Computed values

- Si-I, defect pair of a Pt substitutional and C in an interstitial position, charge -1, spin 1/2, about Cs symmetry, nucleus: Pt with 5 Si at 2.35 to 2.51 Å, part of the defect, 3.47 Å from the atom with the most spin: HSE06 (remark: transition-metal guests' couplings missed their lab check) isotropic hyperfine interaction a_iso with platinum-195 -18.4 MHz, ¹⁹⁵Pt dipolar hyperfine constant A_dip (A_∥ = A_iso + 2A_dip) 9.38 MHz